Calculated properties

| crystal | case | theory | remark | result |
|---|---|---|---|---|
| amorphous indium gallium zinc oxide with an atomic ratio of In:Ga:Zn = 1:4:1 | O atom (bonded to 2 Ga and 2 Zn at 1.93 to 2.10 Å), defect-free, melt-quenched sample 2 | LAK on r2SCAN geometries | such values missed their lab check; a learned potential made the glass | quadrupole coupling C_Q of ¹⁷O -2.57 MHz |
| gas-phase abstraction Si(CH3)3(N(CH3)2) + CH3 → Si(CH2)(CH3)2(N(CH3)2) + CH4 | - | PBE0-D3(BJ)//ωB97X-D3(BJ) | the same calculation in ωB97M-V missed its lab check on activation energies | activation enthalpy at 298 K (from separated reactants, doublet path) 34.8 kJ/mol |
| amorphous SiO$_2$ surface bearing 4.1 OH groups per nm² | reaction AlMe2(OiPr) → AlC4H10O* + CH3* (AlMe2(OiPr) = isopropoxodimethylaluminium), 1.45 nm² periodic slab model | r2SCAN+rVV10 | one patch of a glass that a learned potential made; the slab has a lower form | C-Si distance at the transition state (a bond that the reaction forms) 2.14 Å; Si-O distance at the transition state (a bond that the reaction breaks) 1.87 Å; lower bound on the transition state's imaginary frequency 137 cm-1 |
| a-InGaZnO (In:Ga:Zn = 2:1:1) with one O atom replaced by F | at an O site with original bond lengths of 1.83 and 1.88 Å (Ga–O) and 2.12 Å (In–O) | DD-PBE0 | a learned potential made the glass; not checked against measurements; one site in one model | reaction energy of filling the O vacancy (negative if favourable) (from ½F2, charge 0 when empty and +1 when filled, Fermi level at the conduction band minimum) -3.94 eV; reaction energy of filling the O vacancy (negative if favourable) (from ½F2, charge +2 when empty and +1 when filled, Fermi level at the conduction band minimum) -4.08 eV |